α-cristobalite SiO2(101) with 4.9 single silanols per nm², band of the O-H stretch of weakly hydrogen-bonded OH bonded to Si (the higher in wavenumber of 2 such; 2 modes per cell) at the reacting site before the step O-H* + Si(nPr)Cl3 → O-SiCl3* + C3H8, 1.6 nm² cell / DFT (PBEsol) (remark: not checked against measurements) / infrared band strength per cell for out-of-plane polarisation: 3.4 km/mol